First-principles data

boundary diffusion of the substitutional-Ru/Al-site-vacancy pair along the Σ3 (112) symmetric tilt boundary with [1-10] tilt axis in CsCl-type RhAl by r2SCAN (remark: not checked against measurements; the defect's lowest form includes an antisite, and might come apart; a path might leave an antisite behind) -> migration energy along [1-10] 2.76 eV
amorphous gallium zinc oxide with an atomic Ga:Zn ratio of 5:1, Ga atom (bonded to 4 O; 2.64 Å from the defect) at interstitial H (charge -1; as a hydroxyl; nearest metals Ga at 2.4 Å, Ga at 2.6 Å, Zn at 2.7 Å, Ga at 3.0 Å and Ga at 3.2 Å) by HSE06 on r²SCAN geometries (remark: such values missed their lab check; a learned potential made the glass; metals trap two of the electrons; includes a lasting rearrangement of the glass; the sign means little, as η is near 1) -> ⁷¹Ga quadrupole coupling constant (C_Q) -12.3 MHz
polar orthorhombic (Pca21) HfO2 with Er on 6.25% of the cation sites and compensating vacancies on 1.56% of the O sites, (001) film at +2% biaxial strain, one quasi-random Hf30Er2O63 cell, uniform polarization reversal through the tetragonal structure by r2SCAN (remark: not checked against measurements; the tetragonal structure is no minimum here, so the path may pass by others) -> reaction energy of polarization switching, E_final − E_initial, without dopant rearrangement 14.0 meV per formula unit, Ps = ΔP/2 along the c axis 40.0 μC cm⁻²
ordered GeSe0.75S0.25 [No. 2], rhodium-on-germanium substitution (RhGe), an ordered alloy, on the 2i site with 1 S + 2 Se neighbours at a mean 2.53 Å, in the growth that favours it most, with chemical potentials relative to the elements of -1.61 eV for Rh and 0 eV for Ge by r²SCAN+rVV10 with HSE06 band edges (remark: a lower state may be missing; not checked against measurements) -> charge-state 0 formation energy (EF at the VB maximum) 2.05 eV, charge-state -1 formation energy (EF at the VB maximum) 2.79 eV, E_form (EF at midgap) 2.05 eV
surface reaction CH3C* → CH2C* + H* on aluminum-terminated D023-ZrAl3(110) by harmonic transition-state theory on rev-vdW-DF2 (remark: this method missed its lab check on barriers) -> lg(k_fwd/s⁻¹) at 200 °C 7.5, lg(k_fwd/s⁻¹) at 300 °C 8.4, lg(k_fwd/s⁻¹) at 400 °C 9.0, log10(k_rev/s⁻¹) at 300 °C, per site at unit coverages 7.8
amorphous indium gallium oxide with an atomic In:Ga ratio of 1:2, In atom (bonded to 6 O; 3.75 Å from the defect) at interstitial H (charge +1; as a hydroxyl; nearest metals Ga at 2.5 Å, Ga at 2.7 Å, Ga at 2.7 Å, In at 2.7 Å and Ga at 3.3 Å) by r2SCAN (remark: such values missed their lab check, which had only other elements; a learned potential made the glass; the sign means little, as η is near 1) -> ¹¹⁵In quadrupolar coupling constant C_Q -299 MHz, ηQ 0.90
Mo3Si [No. 223], vacancy-mediated platinum diffusion, on Mo's site, paired with a vacancy of Mo, rich limits set by the pure elements or spontaneous vacancies, ignoring other compounds by RPBE on r²SCAN geometries (remark: the same calculation in r2SCAN missed its lab check; an upper bound; diffusion in real samples may be far faster) -> Mo-rich activation energy for diffusion via equilibrium vacancies 3.62 eV, Si-rich activation energy for diffusion via equilibrium vacancies 3.21 eV
reactant complex of the gas-phase abstraction Rh(C2H4)2(acac) + F → Rh(CH3C(O)CHC(CH2)O)(C2H4)2 + HF, doublet; acac: acetylacetonate by PBE0-D3(BJ)//ωB97X-D3(BJ) (remark: not checked against measurements) -> relative enthalpy ΔH at 298 K (isolated reactants taken as zero) -218.4 kJ mol⁻¹
splitting of H2* into 2 H* on IrAl(110) terminated by both Al and Ir, with I precoverage of 4.9 per nm², 1.02 nm² cell by harmonic transition-state theory on r²SCAN+rVV10//rev-vdW-DF2 (remark: the same calculation in rev-vdW-DF2 missed its lab check on clean surfaces' barriers; it may split as it lands) -> lg(k_fwd/s⁻¹) at 200 °C 0.1, lg(k_fwd/s⁻¹) at 300 °C 1.9, lg(k_fwd/s⁻¹) at 400 °C 3.1
clean C54-TiSi2(001), Cl atom (bonded to Ti of the surface) of reacted WCl5 (split into Cl4W (on Si and Ti) and Cl (on Ti)), coverage 0.64 per nm² by RPBE ΔSCF on r²SCAN+rVV10 geometries (remark: not checked against measurements; the thin slab distorts; the surface is metastable, as it has a lower form; other products may be lower) -> Cl 2p3/2 BE shift (after adding the work function of the surface without adsorbates, reference: Cl attached to H in HCl vapor) -5.64 eV
a-SiO2 (4.1 OH/nm²), band of the antisymmetric Si-O stretch of O bonded to two Si (the higher in wavenumber of 2 such; one mode per cell) at the reacting site after the step O-H* + O-Si(nPr)Cl2* → (O)2Si(nPr)Cl* + HCl (earlier: Si(nPr)Cl3 binds at O-H and loses Cl as HCl), 1.5 nm² cell by PBEsol (remark: such values missed their lab check in r2SCAN+rVV10; one small patch, and a learned potential made the glass; the product may have lower forms) -> ω_harm 1024 cm⁻¹
bare β-Mo2N(001), ordered monolayer of the carboxylic acid C13H26O2 (R-COOH → RCOO* + ½ H2, R = dodecyl) by optB88-vdW on rev-vdW-DF2 geometries (remark: this kind of calculation missed its lab check; r2SCAN+rVV10's magnetism here may be an artefact) -> optimal packing density in terms of energy per molecule, comparing 3.69 and 5.54 5.54 molecules/nm²
amorphous fluorinated silicon oxide (SiOF) with 7 at.% fluorine (simulation cell Si36F8O68), reaction Si-O + H2S → Si-SH + H-O of one molecule with one Si-O bond, at one 1.63 Å bond picked for a low transition state, with the attacked Si bonded to 4 O, and the leaving O to 2 Si at an angle of 132° to the bond by rev-vdW-DF2 on r²SCAN+rVV10 geometries (remark: not checked against measurements; the glass is a bond-switching model) -> relative energy ΔE of the reactant complex (free gas + empty glass = 0) -0.44 eV
amorphous In-Ga-Zn oxide (In:Ga:Zn = 1:2:1), O atom (neighbours Ga at 1.85 Å (which has 4 O), Ga at 1.92 Å (5 O), In at 2.06 Å (4 O)), defect-free, quenched sample 6 by r2SCAN (remark: not checked against measurements; a learned potential made the glass) -> initial-state O 1s core-level shift (CLS) from the mean O binding energy in the defect-free film -0.08 eV
an extra Ni atom in amorphous SiO2 of ordinary density, built by bond switching, charge 0, mean over cells' lowest sites by DD-PBE0 on r²SCAN geometries (remark: not checked against measurements; the glass is a bond-switching model) -> E_sol (ref. free Ni atom) 0.07 eV
gas-phase ion-pair formation e⁻ + Cr(CO)4(PMe3) → Cr(CO)3(PMe3)⁻ + CO⁺ + e⁻ by r²SCAN-D4//ωB97X-D3(BJ) (remark: not checked against measurements; a ground state's spin is unsure) -> minimum energy thermochemically required for the reaction at 0 K 14.60 eV
reaction Ir(CH2CHCH2)3* + O* → Ir(CH2CHCH2)2(CH2CCH2)* + OH* on Ir(211) precovered with 7.7 O per nm², 1.82 nm² cell by rev-vdW-DF2 (remark: the surface itself rearranges; the layer rearranges into a higher form than its reference, and a lower one may exist) -> C-H bond length in the transition state (breaking bond) 1.41 Å, r(H···O) of the newly forming bond in the transition structure 1.21 Å, ν_imag of the transition state (magnitude, slab frozen) 1440 cm⁻¹, transition-state net Bader charge of the adsorbate -0.36 e, ZPE difference between transition state and initial state -0.17 eV
HfO2 [Pca21], N on O's site next to N on O's site, charge +3, spin 1/2, on the O site with 3 Hf at a mean 2.10 Å and the O site with 4 Hf at a mean 2.18 Å, about C1 symmetry, nucleus: O with 4 Hf at 2.14 to 2.28 Å, 4.39 Å from the atom with the most spin by HSE06 (remark: the electron may be partly the host's own; the sign means little, as η is near 1) -> e²qQ/h for ¹⁷O -0.62 MHz, quadrupolar asymmetry parameter ηQ 0.90
β-Ga2O3 [C2/m], S on O's site next to a vacancy of Ga, on the Ga site with 4 O neighbours at a mean 1.84 Å and the O site with 3 Ga neighbours at a mean 1.87 Å, net spin 1 μB at charge +2 and 0 μB at charge +1, in a metastable form at charge +1 by r2SCAN (remark: it has rearranged away from the named sites; one charge is never the lowest (negative U); the same atoms are lower as another defect; the host also self-traps holes; from an extrapolated curve; such barriers missed their lab check, and real ones can be far lower) -> classical barrier to hole trapping by the defect in charge state +1, from configuration-coordinate curves 0.11 eV, activation barrier for capture of a hole at charge +1, Marcus model 0.10 eV
hydroxylated α-Al2O3(0001), with 15.3 bridging OH per nm², band of the Al-O stretch of OH bonded to two Al and Hf (the higher in wavenumber of 2 such; one mode per cell) at the reacting site after the step O-H* + O-HfCl3* → (O)2HfCl2* + HCl (earlier: HfCl4 binds at O-H and loses Cl as HCl), 1.4 nm² cell by rev-vdW-DF2 (remark: such values missed their lab check in r2SCAN+rVV10; the product may have lower forms; less sure, as it couples to atoms that were held) -> ω_harm 678 cm⁻¹
OsAl [No. 221], Ar_i diffusion by r²SCAN+rVV10 + harmonic transition-state theory on rescaled r²SCAN geometries and vibrations (remark: not checked against measurements; the small cell strains the interstitial, raising its energy; the small cell strains the saddle, raising its energy; most of the impurity would be trapped at vacancies, so a measured diffusivity would be lower) -> log10 of the diffusion coefficient in m²/s at 100 °C -13.3, log10 of the diffusion coefficient in m²/s at 400 °C -10.6, log10 of the diffusion coefficient in m²/s at 800 °C -9.3, effective activation energy of diffusivity, −kB d(ln D)/d(1/T), at 400 °C 0.46 eV, log10 of the diffusion pre-exponential factor D0 (m²/s) at 400 °C -7.1
CH3N(CH)CH* → CH3NCH* + CH* on Al/Ru-terminated RuAl(110) by RPBE//rev-vdW-DF2 -> forward activation barrier from the adsorbed reactant 0.66 eV
two-layer PtSSe on ZrS2 heterostructure in the AbC BaC stacking, with S-Pt-Se sequence from the bottom in the top layer, sites lettered from the bottom, anions in capitals, strained to a common lattice by rev-vdW-DF2 (remark: not checked against measurements) -> calculated band gap 0.59 eV
C on Si's site with added H near the interface of nitrided SiO2 on the polar faces of 4H-SiC, 0.7 Å into the 4H-SiC from interface 1, the Si face, (0001), of 4H-SiC against nitrided SiO2 by r2SCAN (remark: one site in one model; one charge is only metastable; the passivant doesn't stay bonded at the defect; its depth differs with its charge; the same calculation in HSE06 missed its lab check) -> (+2/+1) charge transition level above the VBM of 4H-SiC -1.45 eV
migration of the cyclo[C(CHCH3)CHCHCHCH] ligand from Rh(cyclo[C(CHCH3)CHCHCHCH])(cod)* onto the Rh(211) surface, leaving Rh(cod)*, cod: 1,5-cyclooctadiene by rev-vdW-DF2 (remark: this method missed its lab check; a bond is so stretched that an adsorbate may be little more than its pieces; an adsorbate's ring lies on the surface, and has nearly left its metal) -> forward activation barrier from the adsorbed reactant 0.28 eV
the gas-phase protolysis Rh(CH3O)2Cl + CH3OH → Rh(CH3O)3 + HCl by transition-state theory with Eckart tunneling on CCSD(T)//ωB97X-D3(BJ) (remark: the same calculation in ωB97M-V missed its lab check on rates; its basis overbinds saddles with such heavy atoms, so the barrier is probably too low) -> log10 k at 100 °C (high-pressure limit, k in cm³ molecule⁻¹ s⁻¹) -21.8, log10 k at 200 °C (high-pressure limit, k in cm³ molecule⁻¹ s⁻¹) -20.2, log10 k at 300 °C (high-pressure limit, k in cm³ molecule⁻¹ s⁻¹) -19.2, log10 k at 400 °C (high-pressure limit, k in cm³ molecule⁻¹ s⁻¹) -18.4
the reaction Sc(Me-amd)Cp2(g) + 3 [AlCl3]2(g) + 8 H2(g) → Al3Sc(s) + Al(Me-amd)Cl2(g) + 2 AlCp(g) + 16 HCl(g), Me-amd: N,N'-dimethylacetamidinate by RPBE//rev-vdW-DF2 (remark: this method missed its lab check, putting depositions too far uphill) -> electronic contribution to the reaction energy 19.70 eV, ΔG_rxn (200 °C, each gas at 1 bar) 14.45 eV, ΔG_rxn (300 °C, each gas at 1 bar) 13.39 eV, ΔG_rxn (400 °C, each gas at 1 bar) 12.35 eV
4H-SiC [P63mc], Si on C's site next to interstitial H, on the quasi-cubic site of C, net spin 1 μB at charge 0 and 0 μB at charge -1, in a metastable form at charge 0 by DD-r²SCAN (remark: one charge is never the lowest (negative U); such barriers missed their lab check, and real ones can be far lower) -> electron capture barrier Eb (classical, CCD, initial charge state q = 0) 1.50 eV, ΔEb for e⁻ capture (Marcus), initial charge state 0 1.76 eV, classical barrier to hole trapping by the defect in charge state -1, from configuration-coordinate curves 2.15 eV, activation barrier for capture of a hole at charge -1, Marcus model 1.20 eV
aqueous cleavage of the Si-O bond of SiF-O at a corner of the cube Si8O12, whose other corners bear H (a cluster model of SiO2) by OH⁻, 3 further explicit waters, etchant at 1 mol/L, associative path by ωB97M-V/C-PCM//B3LYP-D4 (remark: this method missed its lab check) -> ΔG(separated reactants → reactant complex) at 25 °C 44.5 kJ mol⁻¹, ΔG‡(TS1) vs. separated reactants (Si–O formation, 25 °C) 55.4 kJ mol⁻¹, free energy ΔG of the reaction intermediate referenced to infinitely separated reactants (adduct, 25 °C) -37.2 kJ mol⁻¹, Gibbs free energy of TS2 (Si–O bond cleavage) relative to the separated reactants at 25 °C 3.4 kJ mol⁻¹, free energy of the product complex with respect to the isolated reactants at 25 °C -37.2 kJ mol⁻¹
bcc Mo Σ9 (221)[1-10] symmetrical tilt grain boundary containing Sc, substituting for Mo, 1.12 solute atoms per nm² by r2SCAN -> closest Sc-Mo approach 2.80 Å, Bader charge of the Sc solute 1.49 e, extra boundary-normal displacement of the grains compared with the clean boundary (positive = expansion) 0.03 Å
reaction TaH3(NH3)Cp2* → TaH3Cp2* + NH3* on N-terminated ε-TaN(10-11) by rev-vdW-DF2 -> Ta-N bond length in the transition state (breaking bond) 2.86 Å, ν_imag of the transition state (magnitude, slab frozen) 177 cm⁻¹, transition-state net Bader charge of the adsorbate -0.76 e, ZPE difference between transition state and initial state -0.06 eV
bare (100)-oriented germanium surface with asymmetric dimers in a primitive (2×2) pattern, Ti atom (bonded to 4 Cl, and to Ge of the surface) of intact adsorbed TiCl4, coverage 0.78 per nm² by r²SCAN ΔSCF on r²SCAN+rVV10 geometries (remark: its lab check passed, but had no case like this; its calibration, in a metal, may not carry over; less sure, as electrons probably drifted into a level that the hole pulls down; less sure for a transition metal in a compound) -> Ti 2p3/2 core ionization energy (relative to the vacuum level of the surface with no adsorbate, calibrated using one experimental peak) 460.94 eV